Computed values

thermally driven Rh ALD on the (111) face of rhodium with Rh[MeC(NMe)2](CO)$_2$, O$_3$ and H$_2$ dosed in that order, doses: 10 Pa for 2 s then 100 Pa for 10 s then 100 Pa for 10 s, with 5 s purges, Me-amd: N,N'-dimethylacetamidinate / a mean-field microkinetic model on RPBE//rev-vdW-DF2 (worse than guessing on published processes) (remark: this model missed its lab check; depends on steps whose barriers are unknown; the model has no sink for the precursor's carbon, so any that stays limits growth; no growth of Rh; that may be false, as this functional puts deposition too far uphill) / net per-cycle Rh growth at 100 °C: 0.064 atoms/nm²